Simulation summary

[HSE06-D3(BJ)//r²SCAN+rVV10 with a ωB97M-V cluster correction] hydroxylated α-cristobalite SiO2(101) (single silanols, 4.9 OH/nm²), reaction O-AlEt2* + N2H4 → O-AlEt(NHNH2)* + C2H6 (co-reactant's ligand exchange; following O-H* + AlEt3 → O-AlEt2* + C2H6; the grafted Al is bonded to one O and one OH of the surface), slab area 1.63 nm² per cell (remark: r2SCAN+rVV10 missed its lab check on barriers): activation energy from the adsorbed state = 1.00 eV, relative energy of the TS (separated reactants = 0) = -0.16 eV, transition-state energy relative to the adsorbed products = 0.69 eV